Computed values

Calculations on Na3VSe4 (I-43m, #217) with DFT (r2SCAN) yield an enthalpy of formation of -1.08 eV/atom.
With HSEsol, we obtain for Ti3GeO8 (P2/m, #10) a theoretical minimum direct energy gap of 3.25 eV, a theoretical band gap with SOC of 3.25 eV, a crystal density of 4.84 g cm⁻³ and a decomposition energy (negative if stable) of 21 meV per atom.
With r²SCAN+rVV10, we obtain for chalcopyrite-type NaPN2 a net spin moment of 0.00 μB per atom.
Calculations on Sc4CSb2 (I4/mmm, #139) with r²SCAN+rVV10 yield a crystal density of 4.98 g cm⁻³, a decomposition energy (negative if stable) of -21 meV per atom, a cohesive energy of 5.32 eV/atom and a density of states at the Fermi level of 0.69 per eV per atom.
With DFT (r2SCAN), we obtain for corundum-type titanium(III) oxide a G of 97 GPa and a tensile modulus of 255 GPa. In experiments on it, the shear modulus is 94.51 GPa (α-Al2O3 type, 296 K, Hill average of single-crystal constants, ultrasonic pulse).
With r²SCAN+rVV10, we obtain for InSn2Ge4Te8 (P-1, #2) an enthalpy of formation of -0.08 eV/atom.
With r²SCAN+U, we obtain for Cr2V4O13 (P21/c) a G of 33 GPa and a tensile modulus of 81 GPa.
With r²SCAN+rVV10, we obtain for a neutral Se vacancy in NaCuHfSe3 (Pnma, #62) (Se-rich limit) a formation energy of 3.08 eV.
With DFT (r2SCAN), we obtain for Ca16AgSi7O32 (Cm, #8) an enthalpy of formation of -3.11 eV/atom.
Calculations on the He interstitial in Sc2Ti2N3 (C2/m, #12) with DFT (r2SCAN) yield an interstitial helium binding energy of -2.38 eV, an effective volume of one added helium atom of 3.1 Å^3 and a Δμ_tot of the cell upon incorporation of a single He atom of 0.00 Bohr magnetons.
Calculations on V3Mn2Ru (P-3m1) with DFT (r2SCAN) yield a net spin moment of 0.09 μB per atom.
Calculations on a (015) slab of Sr3Zn4Ge4 (Immm, #71) with r²SCAN+rVV10 yield a surface energy γ of 1.01 J/m2.
With DFT (r2SCAN), we obtain for HfIrCu (Cmcm, #63) a volume of 16.1 A^3/atom.
With hybrid DFT (HSE06), we obtain for MnIn7V8O32 (P-1, #2) (remark: the magnetic order is undecided) a net spin moment of 0.08 μB per atom.
Calculations on SrCuGa (P213, #198) with r²SCAN+rVV10 yield a G of 18 GPa and a tensile modulus of 49 GPa.
Calculations on Sr24Hf3GeO32 (Pm-3m, #221) with DFT (r2SCAN) yield a net spin moment of 0.00 μB per atom.